First-principles data

Compound, Space group, Method, Result
In₄Ga₂N₃As₃, P3m1, GGA-PBEsol, C33 170.4 GPa; C44 23.33 GPa; Voigt-Reuss-Hill Poisson ratio ν_VRH 0.353; empirical Vickers hardness estimate 4.045 GPa; longitudinal wave velocity of the polycrystalline aggregate 4.394 km/s; S-wave velocity of the polycrystalline material 2.094 km/s
V₂CSe₂, R3̄m, rVV10, C33 60.91 GPa; C44 5.21 GPa; Voigt-Reuss-Hill Poisson ratio ν_VRH 0.304
Sr₂Rh₃Al, R3̄m, GGA-PBEsol, C33 178.7 GPa; C44 30.66 GPa; direction-averaged ωp 3.767 eV; basal-plane Drude plasma energy ħω_p 3.713 eV; free-carrier plasma energy in the c direction 3.873 eV; ⟨ρλ⟩ (orientational average) 17.69 10⁻¹⁶ Ω m²
SrPd₂Al₃, P6/mmm, HSE, C33 168.6 GPa; C44 50.79 GPa; Voigt-Reuss-Hill Poisson ratio ν_VRH 0.288; longitudinal wave velocity of the polycrystalline aggregate 5.245 km/s; S-wave velocity of the polycrystalline material 2.863 km/s; Debye temperature ΘD from the average sound velocity 356.6 K
LaNiSiN, P4/nmm, GGA-PBEsol, C33 287.1 GPa; C44 78.53 GPa; Voigt-Reuss-Hill Poisson ratio ν_VRH 0.297; longitudinal wave velocity of the polycrystalline aggregate 6.052 km/s; S-wave velocity of the polycrystalline material 3.250 km/s; Debye temperature ΘD from the average sound velocity 439.0 K
CaYZn2Ge2, P-3m1, HSE, C33 73.79 GPa; C44 38.26 GPa; Voigt-Reuss-Hill Poisson ratio ν_VRH 0.219; longitudinal wave velocity of the polycrystalline aggregate 4.841 km/s; S-wave velocity of the polycrystalline material 2.904 km/s; Debye temperature ΘD from the average sound velocity 345.5 K
Hf₂Ti₃Ir, R3̄m, GGA-PBEsol, C33 270.1 GPa; C44 57.40 GPa; Voigt-Reuss-Hill Poisson ratio ν_VRH 0.329; longitudinal wave velocity of the polycrystalline aggregate 4.575 km/s; S-wave velocity of the polycrystalline material 2.309 km/s; Debye temperature ΘD from the average sound velocity 297.2 K
LaPdZnSi2, I-4m2, HSE, C33 196.5 GPa; C44 90.45 GPa; Voigt-Reuss-Hill Poisson ratio ν_VRH 0.247; longitudinal wave velocity of the polycrystalline aggregate 5.499 km/s; S-wave velocity of the polycrystalline material 3.189 km/s; Debye temperature ΘD from the average sound velocity 400.7 K
Ba₂GaTaO₆, P4/mmm, GGA-PBEsol, C33 222.0 GPa; C44 106.6 GPa; Voigt-Reuss-Hill Poisson ratio ν_VRH 0.239; longitudinal wave velocity of the polycrystalline aggregate 6.175 km/s; S-wave velocity of the polycrystalline material 3.614 km/s; Debye temperature ΘD from the average sound velocity 505.8 K
SrSnN, P4/nmm, GGA-PBEsol, C33 200.2 GPa; C44 40.06 GPa; direction-averaged ωp 5.096 eV; basal-plane Drude plasma energy ħω_p 6.096 eV; free-carrier plasma energy in the c direction 1.890 eV; ⟨ρλ⟩ (orientational average) 20.88 10⁻¹⁶ Ω m²
ZrGa2Ge, P4/mmm, HSE, C33 119.4 GPa; C44 42.53 GPa; Voigt-Reuss-Hill Poisson ratio ν_VRH 0.359; longitudinal wave velocity of the polycrystalline aggregate 4.520 km/s; S-wave velocity of the polycrystalline material 2.121 km/s; Debye temperature ΘD from the average sound velocity 274.1 K
La₂YO₃, P3̄m1, GGA-PBEsol, C33 204.8 GPa; C44 100.4 GPa; Voigt-Reuss-Hill Poisson ratio ν_VRH 0.268; longitudinal wave velocity of the polycrystalline aggregate 5.771 km/s; S-wave velocity of the polycrystalline material 3.248 km/s; Debye temperature ΘD from the average sound velocity 431.9 K